| Compound | Space group | System | Theory | Volume [Å³ per atom] |
|---|---|---|---|---|
| ordered W$_{0.5}$Mo$_{0.5}$O$_{3}$ | P4mm, #99 | - | DFT (PBE) | 14.4 |
| barium strontium titanium oxide (Ba$_{2}$SrTi$_{3}$O$_{9}$) | Cmmm, #65 | under biaxial strain of +1% in the (001) plane | DFT (PBEsol) | 12.5 |